crystal & space group & system & theory & remark & result \\
\hline
Cs3TlK4S4 & Pm & - & r2SCAN meta-GGA & - & median energy of the optical transitions 5.637 eV \\
Cu2SiTe3 & Cc & (010) surface, 12.5 Å film & r2SCAN meta-GGA & doubtful: it includes the strain energy of another functional's geometry & surface energy 0.44 J/m2 \\